Calculations on tetragonal Pb3 Sn1 Te4 (P4/mmm, no. 123) (biaxially strained by +1.2% in the (001) plane) with PET-OMAD-S (machine-learned potential) yield a volume of 33.7 Å³ per atom.